DFT results

[r²SCAN] SrAg8In4 in I4/mmm: formation energy per atom = -0.11 eV atom⁻¹
[r2SCAN+rVV10] K4VP2S9 in Pna21: width of the fully spin-polarized energy window below the VBM = 0.00 eV, CBM offset between the two spin channels = 0.40 eV
[r²SCAN] MgWPt6 in Fm-3m, cubic: volume per atom = 15.1 A^3/atom
[r²SCAN] Ni3RhZn in P2_1/m, monoclinic: 3d-projected local density of states at the Fermi level per eV per nickel atom = 0.94, 4d-projected local density of states at the Fermi level per eV per rhodium atom = 0.93, 3d-projected local density of states at the Fermi level per eV per zinc atom = 0.018
[r²SCAN] Cr3Co13 in Amm2, orthorhombic: volume per atom = 11.2 A^3/atom
[r²SCAN] ZrInAl in I41/amd: ε2 at 0.5 eV excluding the intraband (Drude) term = 40, ε2 at 0.75 eV excluding the intraband (Drude) term = 40, ε2 at 1 eV excluding the intraband (Drude) term = 37, ε2 at 1.25 eV excluding the intraband (Drude) term = 25, ε2 at 1.5 eV excluding the intraband (Drude) term = 25, ε2 at 2 eV excluding the intraband (Drude) term = 20
[r²SCAN] W3MoAl in C2/m, monoclinic: formation energy per atom = -0.03 eV atom⁻¹
[r²SCAN] TaCuAu4 in P4/mmm, tetragonal: maximum ρλ over the transport axes = 17.2 ×10⁻¹⁶ Ω m²
[r²SCAN] V4Mo4Cr in I4/mmm, tetragonal: ωp = 6.01 eV, Fermi velocity vF (rms) = 5.45 ×10⁵ m/s, ρλ = 7.97 ×10⁻¹⁶ Ω m², smallest intraband plasma frequency = 5.48 eV, ħω_p (max) = 6.95 eV, best-axis ρλ = 6.26 ×10⁻¹⁶ Ω m²
[r²SCAN] Cu2CdO4 in I4_1/amd, tetragonal: CBM effective mass = 1.50 m0
[r2SCAN+rVV10] Li3NdPm2Te6 in C2/m, monoclinic: hole effective mass perpendicular to the ab plane = 0.23 m0, hole effective mass along b = 1.3 m0, mh* along a = 1.4 m0
[r2SCAN shifted to the HSE06 gap] CaSb3O(PO4)3 in P21/m: refractive index at 589 nm in a direction 34° from the a axis = 1.85, refractive index at 589 nm for light polarized along b = 1.96, n(589 nm) at 49° from c = 1.98